First-principles data

PtRuNi2Si4 (Pm) (+1.6% biaxial strain in (001), no Poisson relaxation) was studied in DFT-PBE, where its density of states within about 0.2 eV of the Fermi level equals 0.324 states/eV per atom, its energy relative to the unstrained cell equals 8.159 meV/atom and its mean in-plane stress, positive in tension equals 5.932 GPa.